DFT results

According to PBEsol, AuBa2N (R-3m) (remark: doubtful) has a hole effective mass (harmonic mean over directions) of 0.446 m0.